Calculations on the first TS of Ge-O cleavage (GeO$_{2}$ cluster model Ge(OH)$_{3}$-OGe(OH)$_{3}$, etching species F⁻, aqueous) (4 further explicit waters, etchant at 1 mol/L, associative path; at this point: Ge-F forms) with ωB97M-V/SMD//B3LYP-D4 yield a Ge-O Wiberg bond order (bond to the leaving group) of 0.73, an intrinsic atomic orbital charge on the central Ge of 1.74 e, an intrinsic atomic orbital charge on the leaving O of -0.94 e and a Ge-F Wiberg bond order (forming bond) of 0.20.

With ωB97M-V/SMD//B3LYP-D4, we obtain for the second transition state in the aqueous cleavage of the Ge-O bond of Ge(OH)F2-OSiH3 (a cluster model of SiGe's oxide) by F⁻ (3 further explicit waters, etchant at 1 mol/L, associative path; at this point: H transfer) a Ge-O Wiberg bond order (bond to the leaving group) of 0.67, an intrinsic atomic orbital charge on the central Ge of 1.82 e and an intrinsic atomic orbital charge on the leaving O of -0.97 e.

With ωB97M-V/SMD//B3LYP-D4, we obtain for the intermediate in the aqueous cleavage of the Ge-O bond of Ge(GeH3)3-OGeH3 (a cluster model of germanium's native oxide) by acid hydrolysis with H3O⁺ (3 further explicit waters, etchant at 1 mol/L, associative path; at this point: adduct) a Ge-O Wiberg bond order (bond to the leaving group) of 0.20, an intrinsic atomic orbital charge on the central Ge of 0.37 e and an intrinsic atomic orbital charge on the leaving O of -0.81 e.

With ωB97M-V/SMD//B3LYP-D4, we obtain for the first transition state in the aqueous cleavage of the Ge-O bond of Ge(OH)F2-OSiH3 (a cluster model of SiGe's oxide) by acid hydrolysis with H3O⁺ (3 further explicit waters, etchant at 1 mol/L, associative path; at this point: Ge-O forms) a Ge-O Wiberg bond order (bond to the leaving group) of 0.75, an intrinsic atomic orbital charge on the central Ge of 1.91 e, an intrinsic atomic orbital charge on the leaving O of -0.95 e and a Ge-O Wiberg bond order (forming bond) of 0.07.

Calculations on the third transition state in the aqueous cleavage of the Ge-O bond of Ge(OH)3-OSiH3 (a cluster model of SiGe's oxide) by acid hydrolysis with H3O⁺ (2 further explicit waters, etchant at 1 mol/L, associative path; at this point: Ge-O breaks and H transfer) with ωB97M-V/SMD//B3LYP-D4 yield a Ge-O Wiberg bond order (bond to the leaving group) of 0.22, an intrinsic atomic orbital charge on the central Ge of 1.76 e and an intrinsic atomic orbital charge on the leaving O of -0.83 e.

With ωB97M-V/SMD//B3LYP-D4, we obtain for Int-1 of aqueous Ge–O bond breaking in the GeO model cluster Ge(OH)–OGeOH by HF plus H$_{3}$O⁺ (3 further explicit waters, etchant at 1 mol/L, its parts already together, associative path; at this point: adduct) a Ge-O Wiberg bond order (bond to the leaving group) of 0.81, an intrinsic atomic orbital charge on the central Ge of 0.92 e and an intrinsic atomic orbital charge on the leaving O of -0.90 e.